When TiSiO4 in Pnc2, orthorhombic is calculated with PBEsol+U, the me* is 2.18 m₀.